DFT results

r2SCAN molecular dynamics gives the recoil ejection of O from the surface of pristine rutile TiO₂(110) (O recoil at polar 50° from the outward normal, random open azimuth, O outermost with 2 bonds to surface Ti atoms, 1.15 nm² slab cell, 0 K) (remark: not checked against measurements) an est. post-escape outward K.E. of O (recoil energy 11.1 eV) of 0.14 eV, an est. post-escape outward K.E. of O (recoil energy 13.25 eV) of 1.00 eV and an est. post-escape outward K.E. of O (recoil energy 18.27 eV) of 3.08 eV.